Simulation summary

[SG4] Hf2FeIn in P4/mmm: elastic tensor component C33 = 167.8 GPa, elastic tensor component C44 = 13.67 GPa, Voigt-Reuss-Hill Poisson ratio ν_VRH = 0.384, polycrystalline longitudinal elastic wave velocity v_l = 3.753 km/s, isotropic aggregate V_S = 1.628 km/s, θ_D from elastic constants = 208.7 K
[r2SCAN+D3(BJ)-ATM] Pd5Ag in C2/m: density of states within about 0.2 eV of the Fermi energy = 1.591 states/eV per atom
[MACE-MPA-0 (machine-learned potential)] Fe4CoIn2 in R-3m: ΔH_f = 0.15 eV/atom
[SevenNet-l3i5 (machine-learned potential)] RbKNaP in P6_3mc: frequency of the lowest Γ-point optical mode (negative values denote imaginary frequencies) = 49.15 1/cm
[optPBE-vdW] NbReSTe3 in P3m1: density of states within about 0.2 eV of the Fermi energy = 1.062 states/eV per atom
[EAM (force field)] Co4FePtNi12 in P-1, +1% uniaxial strain along [100]: atomic volume = 11.1 Å3/atom
[DFT-LDA] In3Se in R-3m (remark: doubtful: it includes the strain energy of another functional's geometry): ΔH_f = -0.21 eV/atom
[rev-vdW-DF2] RhTeCl in C2/m, shear strain of +3.6% between the [001] and [010] directions: orientationally averaged effective hole mass (harmonic average) = 1.021 m_e, energy relative to the unstrained structure = 2.848 meV atom⁻¹, shearing stress (τ) = 1.101 GPa
[HSE12s] SrRu2Ga5 in Immm: density of states within about 0.2 eV of the Fermi energy = 0.427 states/eV per atom
[DFT (PBEsol)] Ba2P2O5 in P4/mmm (remark: without LO-TO splitting): highest Γ-point phonon frequency = 514 1/cm
[HSE06 hybrid DFT] CuMnO2 in P-1, under uniaxial strain of +2% in the [100] direction, other dimensions fixed (remark: doubtful: two programs disagree under PBEsol): energy relative to the unstrained structure = 3.617 meV atom⁻¹
[DD-r2SCANH] Na6Si2O7 in P2/c, biaxial ε_∥ = +1%, (001) plane: calculated direct band gap = 7.559 eV
[mTASK] C7H4Br2S in P2_1/m: calculated energy band gap = 1.93 eV
[HSE06 hybrid DFT] Hg2Cd4S3Se3 in P3m1, fixed Hg2Zn4S3Se3 cell: calculated energy band gap = 1.24 eV
[evGW@r2SCAN] KScIn2Br6 in R3, pressure: 6 GPa: calculated energy band gap = 4.47 eV
[HSE06+D3] CO2 in R-3m (remark: doubtful: two programs disagree under rVV10): cell parameter a = 5.412 Å, unit-cell parameter c = 5.481 Å
[RPA@PBEsol] Fe2MnPd in Fm-3m (remark: doubtful: it includes the strain energy of another functional's geometry): ΔH_f = 0.04 eV/atom
[PET-OMat-S (machine-learned potential)] RhCo3Ag3Cu in P-4m2: atomic volume = 14.0 Å3/atom
[HSE06 hybrid DFT] TiAu2Al in P4/mmm: frequency of the lowest Γ-point optical mode (negative values denote imaginary frequencies) = 60.58 1/cm
[optPBE-vdW] Pb2ScBiO6 in R-3, +1.5% uniaxial strain along [0001], other dimensions held: calculated energy band gap = 1.60 eV
[rev-vdW-DF2] COSe in R3m, pressure: 1 GPa (remark: doubtful): CBM effective mass = 1.84 m_e
[DFT-LDA] InB3N2As2 in P-6m2: density of states within about 0.2 eV of the Fermi energy = 0.384 states/eV per atom
[DFT (PBEsol)] BaAs2O6 in C2/c, -0.75% uniaxial strain along [001] (remark: doubtful): orientationally averaged effective hole mass (harmonic average) = 1.751 m_e
[r2SCAN+D3(BJ)] α-N in Pa-3, initial structure: P213 (remark: doubtful: two programs disagree under rev-vdW-DF2): atomic volume = 19.7 Å3/atom
[GW (G0W0 from HSE06)] La4Y3AlO12 in P-1, +2.4% biaxial strain parallel to (100), zero out-of-plane strain: calculated direct band gap = 6.527 eV
[r2SCAN meta-GGA] Cu12Zn3Sn in P4/mmm, pressure: 16 GPa: atomic volume = 11.4 Å3/atom
[OFR2] Zr4N3 in Cmmm, +2.4% biaxial strain parallel to (001), zero out-of-plane strain: density of states within about 0.2 eV of the Fermi energy = 0.436 states/eV per atom
[AM05] Pb3Zn3Se4Te2 in P3m1: CBM effective mass = 0.65 m_e
[DFT (PBEsol)] Sr2Au3Ag4 in Fmmm, +1.5% uniaxial strain along [001]: atomic volume = 21.1 Å3/atom
[mBEEF] LiScPdGe in P-43m (remark: doubtful: it includes the strain energy of another functional's geometry): ΔH_f = -0.61 eV/atom
[PET-OMat-S (machine-learned potential)] Nb7Ge in Pm-3 (remark: without LO-TO splitting): highest Γ-point phonon frequency = 265 1/cm
[HSE06 hybrid DFT] PtIn2SnO6 in R3, fixed NiIn2SnO6 cell: calculated energy band gap = 0.00 eV